Calculated properties

- V_O+NH defect near the interface of monoclinic-phase HfO₂(001) on amorphous SiO₂, a-SiO₂ side of interface 1, d = 2.0 Å: HISS (remark: one site in one model; a metastable level in HSE06; the same calculation in HSE06 missed its lab check) Fermi level above the monoclinic HfO₂ VBM at which charge states +3 and +2 have equal formation energy 2.55 eV, Fermi level above the monoclinic HfO₂ VBM at which charge states +2 and +1 have equal formation energy 2.05 eV